Calculated properties

We ran DFT-PBEsol on tetragonal UGeO₄ (I4₁/amd, tetragonal) (remark: without LO-TO splitting) and found that its highest Γ-point phonon frequency is 756 1/cm.